Computed values

compound  symmetry  functional  incompressibility [GPa]
monoclinic InAgMgS3  Cm, monoclinic  r²SCAN  59
MgCdZr6  Cmmm  r²SCAN  89
tetragonal SnZrSiGeO8  I-4m2, tetragonal  r²SCAN  209
Sc6IrAs2  P-62m  PET-MAD-S 1.6 (machine-learned potential)  83